Within DD-PBE0 on r2SCAN geometries, La interstitial in a-SiO<sub>2</sub> (+3 charge state, Fermi level at the middle of the gap, averaged over supercells using the most stable site in each) (remark: not checked against measurements; a learned potential made the glass) is found to have a solution energy (against a free La atom) of -5.63 eV.

One H2 molecule in phosphorus-doped oxide (PSG) with 1 P per 8 Si (Si<sub>32</sub>P<sub>4</sub>O<sub>74</sub> cell) (at the minimum-energy site of one simulation cell, centre 2.94 Å from the closest atom of the guest-free glass, closest contact H···O = 2.60 Å) was studied in r2SCAN on r2SCAN+rVV10 geometries (remark: not checked against measurements; the glass is a bond-switching model), where its solution energy (from the free gas, negative if bound) equals -0.03 eV.

Within r2SCAN, Ir interstitial in a-W<sub>64</sub>B<sub>20</sub>N<sub>16</sub> (geometry-optimized from the largest cavities, site average) (remark: not checked against measurements; a learned potential made the glass) is found to have a solution energy (against bulk Ir) of 0.14 eV.

Ru on Hf's site in HfN [Fm-3m] (rich limits set by the pure elements or spontaneous vacancies, ignoring other compounds) was studied in RPBE on r2SCAN geometries (remark: not checked against measurements), where its solution energy (Hf-rich, Ru from bulk Ru) equals 3.47 eV and its solution energy (N-rich, Ru from bulk Ru) equals 2.71 eV.

Within PBE0-D3(BJ) on r2SCAN+rVV10 geometries, one Ne atom in amorphous SiO2 (at one cell's lowest site, centred 3.07 Å from the nearest atom of the undisturbed glass, closest contact Ne to O 3.09 Å) (remark: not checked against measurements; a learned potential made the glass) is found to have a solution energy (from the free gas, negative if bound) of -0.10 eV.

Within r2SCAN+rVV10 on r2SCAN geometries, Cu interstitial in a-Ta<sub>2</sub>O<sub>5</sub> (+2 charge state, Fermi level at the middle of the gap, averaged over supercells using the most stable site in each) (remark: not checked against measurements; a learned potential made the glass) is found to have a solution energy (against bulk Cu) of -0.01 eV and a solution energy (against a free Cu atom) of -4.15 eV.

A W-for-Ta substitution (W<sub>Ta</sub>) in TiTaN<sub>2</sub> [I4<sub>1</sub>/amd] (chemically ordered alloy) was studied in PBEsol on r2SCAN geometries (remark: not checked against measurements), where its solution energy (against bulk W and bulk Ta) equals 2.35 eV.

One He atom in amorphous GeS<sub>2</sub> network (at the minimum-energy site of one simulation cell, centre 3.29 Å from the closest atom of the guest-free glass, closest contact He···S = 3.29 Å) was studied in PBE0-D3(BJ) on r2SCAN+rVV10 geometries (remark: not checked against measurements; a learned potential made the glass), where its solution energy (from the free gas, negative if bound) equals -0.04 eV.